DFT results

When the recoil ejection of HfF4 from the surface of rearranged form of bare monoclinic HfO2(001), then modified (O replaced by 2 F: 11.4 per nm²) (kick along the outward normal to the group HfF4 as a whole with ligands that it shared with its neighbours, which has 2 Hf-O, 1 Hf-F and 4 F-Hf bonds to the surface and whose Hf lies 1.22 Å below the highest atom, 1.06 nm² cell at 0 K, one trajectory after a recoil of 19.1 eV) is calculated with r²SCAN molecular dynamics (remark: may be off, as the trajectory didn't conserve energy well), the greatest force pulling the HfF4 back is 7.70 eV/Å, the rise of the HfF4 at the greatest force is 0.63 Å, the angle of its flight from the normal (as the HfF4 comes clear) is 28 degrees, the kinetic energy of its lateral motion (as the HfF4 comes clear) is 0.44 eV, the kinetic energy of its rotation and vibration (as the HfF4 comes clear) is 0.87 eV and the kinetic energy of the slab (as the HfF4 comes clear) is 2.55 eV.